Crystal  Space group  Method  Result
Zr$_4$Hf$_4$Sc  I4/mmm, #139  r2SCAN  wavelength of the reflectance dip 410 nm; reflectivity at the dip wavelength 46 %
VFe4Rh  F-43m  r2SCAN  net magnetization 1.34 T; P(E$_F$) -75 %
Fr2NaSbCl6  Fm-3m  r2SCAN+rVV10  formation energy relative to the convex hull 0.0 meV/atom; mass per unit volume 4.31 g cm⁻³; formation energy per atom including spin-orbit coupling -1.844 eV/atom
KYCdBr6  P-31c  r2SCAN+rVV10  mean net atomic charge of K from Bader analysis 0.86 e; mean net atomic charge of Y from Bader analysis 2.11 e; mean net atomic charge of Cd from Bader analysis 1.11 e; mean net atomic charge of Br from Bader analysis -0.68 e
Ga$_2$Au$_2$ZrSc  P$\bar{6}$m2, #187  r2SCAN  nearest-neighbour Au–Ga distance 2.57 Å; nearest-neighbour Sc–Ga distance 2.90 Å; nearest-neighbour Zr–Au distance 2.93 Å
BiAsN  Cm, #8  r2SCAN+rVV10  CBM effective mass 0.32 m_0
InZn$_2$Rh  I$\bar{4}$m2, #119  r2SCAN  real relative permittivity (n² − k²) at 633 nm 6.3; imaginary permittivity ε″ at 633 nm 17
TaAgBa$_2$O$_6$  Fm$\bar{3}$m, #225  HSE06  largest unsigned sphere-projected magnetic moment among silver sites 0.81 μ_B; largest unsigned sphere-projected magnetic moment among oxygen sites 0.14 μ_B
CoScSb  F$\bar{4}$3m, #216  r2SCAN  Im ε$_{inter}$ at ħω = 3 eV 15; Im ε$_{inter}$ at ħω = 5 eV 9.8
MnCs$_3$I$_5$  I4/mcm, #140  r2SCAN+U+rVV10  5p orbital population per Cs atom (occupied states) 6.0; band center ε_5p − E$_{VBM}$ of occupied Cs states -7.40 eV; 3d orbital population per Mn atom (occupied states) 5.3; band center ε_3d − E$_{VBM}$ of occupied Mn states -3.64 eV; 5p orbital population per I atom (occupied states) 5.7; band center ε_5p − E$_{VBM}$ of occupied I states -1.19 eV
GaV$_3$  P4/mmm, #123  r2SCAN  intensity reflection coefficient at 450 nm 55 %; intensity reflection coefficient at 550 nm 57 %; intensity reflection coefficient at 633 nm 58 %; intensity reflection coefficient at 650 nm 59 %
Sn$_2$AuPtLa  P4/nmm, #129  r2SCAN  unscreened free-electron (Drude) plasma energy 5.00 eV; lowest principal unscreened plasma frequency 4.17 eV; energy of the lowest plasmon mode 11.99 eV; solar-weighted absorptance of an optically thick sample 44 %; daylight transmission at 10 nm thickness 27 %; spectral width of the hyperbolic regime 0.00 eV